Computed values

Calculations on the reaction HfCp2Cl2 → C10H9Cl2Hf* + H* (by C-H scission; HfCp2Cl2 = dichlorobis(cyclopentadienyl)hafnium) at a full inhibitor layer of butanethiol (bound by BuSH → C4H9S* + ½ H2; 5.7 per nm²), less one molecule per cell, on clean Ru(0001) surface (1.57 nm² cell, gas at 10 Pa) with transition-state theory on optB88-vdW//r2SCAN+rVV10 (remark: not checked against measurements; an unconfirmed saddle; with estimated vibrations) yield a Arrhenius activation energy of the reaction from the adsorbed state (250 °C) of 1.46 eV, a log10 of the rate constant of the reaction from the adsorbed state in s⁻¹ (250 °C) of -1.9, a log10 of the reverse rate constant in s⁻¹ (250 °C) of 10.1 and a log10 of the reaction probability per collision (250 °C) of -12.8.

With transition-state theory on HSE06-D3(BJ)//r2SCAN+rVV10, we obtain for the reaction [C5H7O2]* + HfCp2Me2 → Me* + [C5H7O2]Hf(C5H5)2Me* (HfCp2Me2 = bis(cyclopentadienyl)dimethylhafnium) at a full inhibitor layer of acetylacetone (enol) (bound by Hacac + OH* → C5H7O2* + H2O; 3.3 per nm²) on amorphous HfO2 with 6.7 OH per nm² (1.19 nm² cell, gas at 10 Pa) (remark: not checked against measurements; a higher saddle may lie on the way; an unconfirmed saddle; one patch of a glass that a learned potential made; with estimated vibrations) a Arrhenius activation energy of the reaction from the adsorbed state (250 °C) of 1.83 eV, a log10 of the rate constant of the reaction from the adsorbed state in s⁻¹ (250 °C) of -6.3 and a log10 of the forward rate per site in s⁻¹, ignoring the reverse reaction (250 °C) of -14.4.

Calculations on the reaction [C5H7O2]* + Hf(NO3)4 → NO3* + [C5H7O2]Hf(NO3)3 at a full inhibitor layer of acetylacetone (enol) (bound by Hacac + NH2* → C5H7O2* + NH3; 3.4 per nm²) on amorphous Si3N4 surface with 4.3 NH2 nm⁻² and 4.3 NH nm⁻² (1.16 nm² cell, gas at 10 Pa) with transition-state theory on HSE06-D3(BJ)//r2SCAN+rVV10 (remark: not checked against measurements; a higher saddle may lie on the way; from a constrained structure, not a true saddle; its edge-sharing tetrahedra may be unusually reactive; one patch of a glass that a learned potential made; the slab has a lower form; with estimated vibrations) yield a Arrhenius activation energy of the reaction from the adsorbed state (250 °C) of 4.94 eV, a log10 of the rate constant of the reaction from the adsorbed state in s⁻¹ (250 °C) of -34.5, a log10 of the reverse rate constant in s⁻¹ (250 °C) of -23.6 and a log10 of the reaction probability per collision (250 °C) of -41.3.

With transition-state theory on optB88-vdW//r2SCAN+rVV10, we obtain for the reaction Mo(cht)(CO)3 → Mo(cht)(CO)2* + CO (Mo(cht)(CO)3 = tricarbonyl(cycloheptatriene)molybdenum) on Si(100)-(2×1) with two H per dimer, one on each dimer atom (1.18 nm² cell, gas at 10 Pa) (remark: r2SCAN+rVV10 missed its lab check on sticking probabilities; with estimated vibrations) a Arrhenius activation energy of the reaction from the adsorbed state (250 °C) of 1.48 eV, a log10 of the rate constant of the reaction from the adsorbed state in s⁻¹ (250 °C) of -1.2, a log10 of the reverse rate constant in s⁻¹ (250 °C) of 8.0 and a log10 of the reaction probability per collision (250 °C) of -13.2.